| Formula | Space group | System | Functional | Remark | Result | lab value |
|---|---|---|---|---|---|---|
| Cu2CoLa6Ba3 | P-31c | - | HSE06 hybrid DFT | doubtful: it includes the strain energy of another functional's geometry | E_f 0.10 eV/atom | - |
| La3S4 | I-43d | - | DFT-LDA | doubtful: it includes the strain energy of another functional's geometry | E_f -2.36 eV/atom | formation enthalpy = -401 kcal/mol (298 K) |
| Au5SbS4 | P-1 | - | PET-MAD-S 1.6 (machine-learned potential) | - | E_f -0.05 eV/atom | - |
| GaN | R3m | on the lattice of AlN | MVS | - | directionally averaged hole effective mass (harmonic mean) 0.500 m₀ | unstrained GaN (P63mc): hole mass = 0.6 m_e (density-of-states) |
| MnPSe4 | C2/m | - | HSE06 hybrid DFT | - | highest spin magnetic moment among all atomic sites 3.521 μB | - |
| Sn2Cu2Y | P4/nmm | ε_biax = +2% in the (001) plane | r²SCAN+D3(BJ)-ATM | - | direction-averaged in-plane stress σip (positive for tension) 2.430 GPa | - |
| Hf2Ti2Cr3N7 | R3m | at 12 GPa | GGA-PBEsol | - | ΔV/V0 -3.863 % | - |
| PtTiNi | Imma | at 4.5 gigapascals | DFT-LDA | - | near-Fermi-level density of states (DOS, window half-width ≈ 0.2 eV) 0.578 states/eV per atom | - |